With r²SCAN+rVV10, we obtain for Li2NiCu9 [P-3m1] a volume of 11.2 Å³ per atom.